Computed values

regular zinc-oxygen bond near the interface of amorphous HfO2 on amorphous InGaZn4O7 (1.9 Å into the amorphous InGaZn4O7 from interface 2, total charge 0, reaction: Zn-O + H2O → Zn-OH + H-O) was studied in HSE06 (remark: one path at one site in one model; not checked against measurements), where its forward barrier equals 0.82 eV, its reverse barrier equals 0.36 eV and its reaction energy (final less initial state) equals 0.46 eV. Within r2SCAN, interstitial Ru in a-SiCN:H with 21 at.% H (mean over cells' lowest sites) (remark: not checked against measurements; the glass is a bond-switching model; charge or spin leaves the guest in some cells; the guest binds to a flaw of the glass in some cells; inside a band) is found to have a transition level above valence band (+3/+2) of -0.37 eV. Within r2SCAN, W substituting for Os at the I2 intrinsic stacking fault on (0001) in hexagonal Os (osmium) (P63/mmc) (remark: this method missed its lab check; the reference site may not be converged) is found to have a change in the fault energy per 1% of sites (estimated for a dilute random solution) of -1.7 mJ/m². The reaction O-H* + CoCp2 → O-Co(C5H5)* + CpH (CoCp2 = bis(cyclopentadienyl)cobalt) on amorphous Al2O3 with 7.2 OH per 100 Å² of surface (1.11 nm² cell, gas at 10 Pa) was studied in transition-state theory on rev-vdW-DF2//r²SCAN+rVV10 (remark: not checked against measurements; its electronic state is in doubt; one patch of a glass that a learned potential made; the slab has a lower form), where its Arrhenius activation energy of desorption of the gaseous product (250 °C) equals 1.20 eV and its log10 of the rate constant of desorption of the gaseous product in s⁻¹ (250 °C) equals 7.4.